Computed values

At the HSE06 level, PbCdSnS3 (space group P3m1) (+0.75% biaxial strain in the (0001) plane) shows an average volume per atom of 23.9 Å³ per atom.